DFT results

With PBEsol+SOC, we obtain for PtFeCaSi2 [No. 119] an electronic DOS in a window of about ±0.2 eV centered on the Fermi energy of 0.436 states/eV per atom.
With v2-sregTM, we obtain for Mn2S3 [R-3c] an electronic DOS in a window of about ±0.2 eV centered on the Fermi energy of 0.477 states/eV per atom and a largest atomic spin magnetic moment of 2.323 μB.
With HSE06+D3, we obtain for beta-acetonitrile (ethanenitrile) [No. 36] (at 6 GPa) a computed VBM–CBM gap of 7.13 eV.
With HSE06+D3, we obtain for C8H8O2Te2 [No. 2] (under biaxial strain of -0.5% in the (001) plane) a longest Te–neighbour distance in the first coordination sphere of 2.122 Å.